decomposition of surface-bound O2 to 2 surface-bound oxygen atoms on Rh(211) already carrying 7.5 O per nm², simulation cell of 1.07 nm² in the surface plane / r2SCAN+rVV10//rev-vdW-DF2 (remark: the same calculation in rev-vdW-DF2 missed its lab check on clean surfaces' barriers; the layer rearranges into a higher form than its reference, and a lower one may exist; any barrier to entering the layer is left out; no saddle, as the path falls straight to the products; the slab's lower magnetic state isn't used; the top lies below the separated reactants or products) / highest energy on the proposed pathway, relative to the vapour-phase reactant -1.18 eV